- KCuS [No. 194], neutral S-on-Cu antisite (SCu), relative to the pure elements, supercell of 24 atoms: PET-OMat-S (machine-learned potential) formation energy E<sub>f</sub> 0.91 eV
- ordered ScSi<sub>0.5</sub>Ge<sub>0.5</sub> [No. 6]: MACE-MPA-0 (machine-learned potential) alloy formation enthalpy from the Cmcm parent compounds ScSi and ScGe 8.993 meV/atom
- LaNiO<sub>3</sub>(010) [No. 15], t<sub>film</sub> = 5.4 Å: PBEsol work function 5.36 eV
- TaW<sub>3</sub>Se<sub>7</sub>Te [No. 156], neutral Se vacancy defect (VSe) (site 6 of 7), relative to the pure elements, supercell of 48 atoms: r²SCAN (remark: doubtful: it includes the strain energy of another functional's geometry) formation energy E<sub>f</sub> 3.35 eV
- Sn<sub>3</sub>S<sub>4</sub>Se<sub>2</sub>, P atom occupying a Se lattice site (PSe) in a sheet, 25% P substitution: PBEsol (remark: doubtful) net spin magnetization integrated over the cell 0.329 μB, maximum local spin moment 0.073 μB
- NbVCrCo [No. 139]: PET-OMat-S (machine-learned potential) bulk modulus 191 GPa
- Co<sub>3</sub>PdNi(001) [No. 63], t<sub>film</sub> = 4.0 Å: EAM (force field) surface formation energy 1.75 J/m^2
- Ca2Ag3Ga4Al [P-4m2]: r2SCAN+rVV10 DOS within ~0.4 eV of E<sub>F</sub> 0.394 states/eV per atom